| Formula | Space group | System | Functional | Remark | Result |
|---|---|---|---|---|---|
| non-crystalline In–Ga–Zn oxide with [In]:[Ga]:[Zn] = 2:3:1 | - | random atom, in the absence of defects | LAK ΔSCF on r2SCAN geometries | not checked against measurements; a learned potential made the glass | core-level Ga 2p binding-energy shift (relative to its element's mean in the defect-free film, mean over 4 sites) 0.21 eV; core-level Ga 2p binding-energy shift (relative to its element's mean in the defect-free film, lowest of 4 sites) -0.17 eV; core-level Ga 2p binding-energy shift (relative to its element's mean in the defect-free film, highest of 4 sites) 0.48 eV; scatter (1σ) of the core-level Ga 2p binding-energy shift (over 4 sites) 0.27 eV; core-level In 3d binding-energy shift (relative to its element's mean in the defect-free film, mean over 4 sites) -0.27 eV; core-level In 3d binding-energy shift (relative to its element's mean in the defect-free film, lowest of 4 sites) -0.65 eV |
| ion-pair production in the gas phase (e + CrO$_2$Cl → CrO$_2$⁺ + Cl⁻ + e) | - | - | B2GP-PLYP-D3(BJ)//ωB97X-D3(BJ) | not checked against measurements; the double hybrid and the other functionals disagree; spin-contaminated | thermochemical threshold energy at 0 K 7.25 eV |
| m-HfO$_2$ (space group P21/c) with substitutional La at 3.12% and Al at 3.12% of cation sites plus charge-compensating vacancies at 1.56% of O sites | - | zero stress, one Hf$_{30}$LaAlO$_{63}$ special quasirandom structure (SQS) | DFT (r2SCAN) | not checked against measurements | shortest edge of the pseudocubic cell 5.117 Å; middle edge of the pseudocubic cell 5.172 Å; longest edge of the pseudocubic cell 5.307 Å |
| amorphous InGaZnO$_4$ with 6.9 OH groups/nm² | - | O atom (in HMoO3; bonded to H and Mo; accepting an H bond from O, donating an H bond to O) of the adsorbed product of the step O-MoO2Cl* + H2O → O-MoO2(OH)* + HCl (earlier: MoO2Cl2 binds at O-H and loses Cl as HCl), at a coverage of 0.86/nm² | r2SCAN+rVV10 | one small patch, and a learned potential made the glass; the surface is metastable, as it has a lower form; the product may have lower forms | bond length O-H 1.08 Å; bond length O-Mo 1.83 Å; hydrogen-bond length from H to its acceptor (accepted from O) 2.18 Å; hydrogen-bond length from H to its acceptor (donated to O) 1.37 Å; height above the adsorbate-free surface's top heavy atom 0.2 Å |
| gallium phosphide | #216 | 1/2[110](001) slip, slip between atomic layers separated by 1.36 Å | LDA on r2SCAN geometries | not checked against measurements | unstable stacking fault energy (relaxed only along the normal) 2496 mJ/m² |
| gas-phase negative ion formation via e⁻ + AsBr$_2$ → AsBr + Br⁻ | - | - | r2SCAN-D4//ωB97X-D3(BJ) | not checked against measurements | thermochemical threshold energy at 0 K -0.62 eV |
| gaseous RhF2(NH2) | - | name: amidodifluororhodium | binary-encounter-Bethe (BEB) theory on Hartree-Fock orbitals with an ωB97M-V threshold | not checked against measurements; Hartree-Fock's electronic state may differ from DFT's; a ground state's spin is unsure | peak total electron-impact ionization cross section 8.91 Å²; electron energy at the peak of the ionization cross section 102 eV |
| a Ga vacancy with added 2 H near the interface of amorphous SiO2 on amorphous InGaZnO4 | - | 2.6 Å into the amorphous InGaZnO4 from interface 1 | HISS | one site in one model; includes a wider rearrangement of the stack; not checked against measurements | passivation reaction energy (negative if exothermic) exchanging atoms with H2 molecules (Fermi level at mid-gap of amorphous InGaZnO4) -5.31 eV |